- HfTi2N3 in Immm: r2SCAN+DMFT at 600 K with no U on the anions ∫σ_DMFT(ω)dω/∫σ_band(ω)dω for ħω below 0.5 eV 91 %, visible light transmittance of a 10 nm metal film (DMFT) 68 %, solar-weighted absorptance of a smooth, flat surface from dynamical mean-field theory 27.4 %, α_DMFT(λ = 5000 nm) 65.3 per μm, DMFT reflectance at 5000 nm 97 %, Eg from paramagnetic DMFT optics 0.0 eV
- Ti10O13 in C2/m: r2SCAN+DMFT at 600 K with no U on the anions ∫σ_DMFT(ω)dω/∫σ_band(ω)dω for ħω below 0.5 eV 88 %, visible light transmittance of a 10 nm metal film (DMFT) 61 %, solar-weighted absorptance of a smooth, flat surface from dynamical mean-field theory 30.2 %, α_DMFT(λ = 5000 nm) 38.9 per μm, DMFT reflectance at 5000 nm 86 %, Eg from paramagnetic DMFT optics 0.0 eV
- CaLaCr2O6 in Pmn21: r2SCAN+DMFT at 600 K with no U on the anions (remark: as a metal, which may be false) ∫σ_DMFT(ω)dω/∫σ_band(ω)dω for ħω below 0.5 eV 18 %, visible light transmittance of a 10 nm metal film (DMFT) 75 %, fraction of incident solar energy absorbed by the flat metal surface in DMFT 81 %, α_DMFT(λ = 633 nm) 6.9 per μm, DMFT reflectance at 633 nm 18 %, paramagnetic-phase gap from DMFT optics 0.0 eV
- Ca2PtO4 in I4/mmm: r2SCAN+DMFT at 600 K with no U on the anions ∫σ_DMFT(ω)dω/∫σ_band(ω)dω for ħω below 0.5 eV 35 %, light transmittance τv (10 nm film, DMFT) 74.7 %, fraction of incident solar energy absorbed by the flat metal surface in DMFT 82 %, α_DMFT(λ = 633 nm) 7.2 per μm, DMFT reflectance at 633 nm 18 %, Eg from paramagnetic DMFT optics 0.0 eV